ScGeO (001) surface (P4/nmm), 2 Ge termination above Sc / r2SCAN meta-GGA / work function 4.96 eV